crystal, system, theory, remark, segregation energy from the same defect in bulk TiSi2 (negative if bound) [eV]
diffusion of the interstitial N along the coincidence interface of C54 TiSi2(001) with two sheets of graphene, "matched at 1:4 surface cells, rotated by 0.1°, graphene strained by -2.8% and -3.4%, with a the shortest axis and c the longest", rev-vdW-DF2, the same calculation in r2SCAN missed its lab check; an idealized interface, -1.70